{"compound": "maricite-type AgMgVO₄", "system": "Ag-site vacancy (v(Ag)), in equilibrium with the phases into which the crystal would decompose", "method": "r2SCAN with HSE06 band edges", "remark": "further charges may be stable", "formation energy for E_F in the middle of the band gap [eV]": -0.09}
{"compound": "zincblende zinc monoselenide", "space_group": "F-43m, no. 216", "system": "Se antisite on the Zn site (Se(Zn)), in the growth that favours it most", "method": "r2SCAN with HSE06 band edges", "defect formation energy at the valence band maximum (q = +2) [eV]": 0.91, "defect formation energy at the valence band maximum (q = +1) [eV]": 1.12, "defect formation energy at the valence band maximum (q = 0) [eV]": 1.79, "defect formation energy at the valence band maximum (q = -1) [eV]": 3.58, "defect formation energy at the valence band maximum (q = -2) [eV]": 5.49}
{"compound": "hexagonal GaS (gallium monosulfide)", "space_group": "P-6m2, no. 187", "system": "H at an interstitial site (Hᵢ), in the growth that favours it most", "method": "r2SCAN+rVV10 with HSE06 band edges", "formation energy for E_F in the middle of the band gap [eV]": 2.01}
{"compound": "GdTi₀.₅Ga₀.₅O₃", "space_group": "Pnma, no. 62", "system": "statistically disordered mixed crystal", "method": "r2SCAN+U", "enthalpy of formation [eV per atom]": -3.28}